1. HfIrRhSn intermetallic [I-4m2, No. 119], Fe_{Ir} center, 20% Fe substitution: vdW-DF3-opt1 (remark: doubtful: the average over energy may be far from the value at the Fermi level itself, and can even change the other way) electronic DOS in a window of about ±0.4 eV centered on the Fermi energy 0.401 states/eV per atom
2. ZrTiSe3Te [P3m1]: TASK (remark: doubtful) electronic DOS in a window of about ±0.4 eV centered on the Fermi energy 0.221 states/eV per atom